Simulation summary

Within DFT-PBEsol, P42/nmc HfO2 containing 1.56% uncompensated V_O per O site (pseudomorphic to the polar phase's (001) plane biaxially strained by -2%, adopting its own minimum-energy orientation, Hf32O63 cell) (remark: not checked against measurements) is found to have a ⟨ε∞⟩ of 5.36.
A Ga atom (bonded to 5 O at 1.82 to 1.99 Å) in amorphous In-Ga-Zn oxide (In:Ga:Zn = 1:2:1) (defect-free, quenched sample 1) was studied in DFT-r2SCAN (remark: such values missed their lab check; a learned potential made the glass), where its ⁷¹Ga quadrupolar coupling constant C_Q equals -15.4 MHz and its electric field gradient asymmetry parameter equals 0.69.